Calculated properties

Li2Cu2ZrSe4 (I-42m) by the RPA on the volume (on r2SCAN's orbitals) → volume by the RPA 22.52 Å³ per atom
Fe6CoGe (R3m) by DFT-r2SCAN → volume 12 Å³ per atom